[r2SCAN meta-GGA] niobium trialuminide (I4/mmm), Ru dissolved, chemical potentials bounded by the elemental phases or spontaneous vacancy formation, competing compounds not considered (remark: this method missed its lab check; this route is in doubt): Nb-rich equilibrium activation enthalpy of diffusion via V_Al, with its most stable site as the zero of energy = 2.87 eV, activation energy for Al-vacancy-mediated diffusion at equilibrium under Al-rich conditions, referenced to the most stable site = 6.08 eV
[optB86b-vdW on r2SCAN geometries] purple plague (Fm-3m), In dissolved, chemical potentials bounded by the elemental phases or spontaneous vacancy formation, competing compounds not considered (remark: the same calculation in r2SCAN missed its lab check): Au-rich equilibrium activation enthalpy of diffusion via V_Al, with its most stable site as the zero of energy = 1.81 eV, activation energy for Al-vacancy-mediated diffusion at equilibrium under Al-rich conditions, referenced to the most stable site = 2.47 eV